{"formula": "Y₂NiBi₄", "sg": "Pccm", "xc": "r²SCAN+rVV10", "mass per unit volume [g/cc]": 9.62, "E_coh [eV per atom]": 4.02, "total DOS at the Fermi energy [per eV per atom]": 0.467}
{"formula": "SrAg₂F₄", "sg": "I4/mmm", "xc": "r²SCAN", "mean atomic volume [Å³ per atom]": 15}